I6KScTl2 (R3, #146), neutral point defect Tl_i, 30-atom cell | r²SCAN+D3(BJ)-ATM | net magnetic moment of the simulation cell (spin only): 1 μB | maximum local spin moment: 0.570 μB